According to DFT (r2SCAN), bcc Mo symmetric tilt Σ9 (221)/[1-10] GB with Ge solute (one impurity atom per 0.89 nm²) (remark: this method missed its lab check) has a lowest segregation energy, referenced to a substitutional site in bulk Mo (negative values favour segregation) of -1.28 eV.